Computed values

PBEsol, quasi-harmonic to first order gives CdHg2Li in No. 63 a PBEsol coefficient of linear thermal expansion (CLTE) at room temperature, averaged over the three axes of 33.2 ppm/°C and a PBEsol Grüneisen parameter γ at room temperature of 2.36.
r2SCAN gives N2NaNi2Sr in No. 123 a volume per atom of 16.2 Å³ per atom.
r2SCAN gives Li2S8Zr5 in No. 12 a minimum plasma frequency over polarization directions of 1.96 eV, a fraction of incident solar radiation absorbed by a flat surface of 55 %, a plasmonic FOM (−Re ε/Im ε) at 633 nm of 0.42, an optical reflectance for 633 nm light of 45 %, a daylight transmittance at a film thickness of 10 nm of 75 % and a reflectance contrast between polarisations at 633 nm of 36 points.
linear response in PBEsol predicts that LiP2Sn2 in No. 166 has a total EPC strength of 0.59.
r2SCAN predicts that BaMg2Sn2 in No. 129 has a width of the photon-energy range with indefinite permittivity of 0.83 eV, a chroma in the L*a*b* color space of 8, a color coordinate L* of 75, a CIELAB a* of -3, a b* component in CIE L*a*b* color space of -7 and a minimum plasma frequency over polarization directions of 0.51 eV.
r2SCAN+D4 gives BiCl2LaO2 in No. 129 a heat of formation of -2.50 eV atom⁻¹.
r2SCAN gives CuF6ScZn in No. 146 a mass density of 4.14 g/cm3 and a cohesive energy of the solid of 4.57 eV atom⁻¹.
PBEsol gives MoW2 in No. 164 a thermal pressure coefficient at room temperature (PBEsol) of 4.23 MPa/K and an absolute value of the average CLTE at room temperature, calculated with PBEsol of 4.6 ppm/°C.